HSE06 run on m-HfO₂, Ru substitutional on Hf (RuHf), net spin 2 μB at charge 0 and 1 μB at charge -1 (remark: such values missed their lab check) finished: energy released on relaxing charge state 0 from the equilibrium geometry of charge state -1 to its own = 0.84 eV, Huang-Rhys parameter for charge state 0, from the relaxed geometry of charge state -1 = 15, ħω_eff, charge state q = 0, along the 0/-1 configuration coordinate = 46 meV, energy released on relaxing charge state -1 from the equilibrium geometry of charge state 0 to its own = 0.86 eV, Huang-Rhys parameter for charge state -1, from the relaxed geometry of charge state 0 = 16, ħω_eff, charge state q = -1, along the 0/-1 configuration coordinate = 46 meV
rev-vdW-DF2//r2SCAN+rVV10 run on bare tungsten(110), (cyclopentadienyl)tris(dimethylamido)hafnium adsorbed on a full inhibitor layer of hexanethiol (bound by HexSH → C6H13S* + ½ H2; 6.1 per nm²), 1.48 nm² cell (remark: not checked against measurements) finished: molecular adsorption energy (negative if bound) = -0.34 eV
harmonic transition-state theory on r2SCAN+rVV10//rev-vdW-DF2 run on decomposition of surface-bound MoCl₄ to surface-bound MoCl₃ and Cl on Mo(110) with 14.3 coadsorbed Zn atoms per nm², 1.12 nm² cell (remark: the same calculation in rev-vdW-DF2 missed its lab check on clean surfaces' barriers; may be too fast, as any rise to the separated fragments isn't counted) finished: log10 of the forward rate constant in s⁻¹ at 200 °C = 2.4, log10 of the forward rate constant in s⁻¹ at 300 °C = 4.2, log10 of the forward rate constant in s⁻¹ at 400 °C = 5.6, base-10 logarithm of the reactive sticking coefficient at 300 °C = 0.0
RPBE ΔSCF on r2SCAN+rVV10 geometries run on bare Rh(111), O atom (bonded to C) of intact adsorbed CO, coverage 1.01 per nm² (remark: not checked against measurements) finished: O 1s CLS vs. C-bonded O in gas-phase CO (WF of the adsorbate-free surface added) = -7.23 eV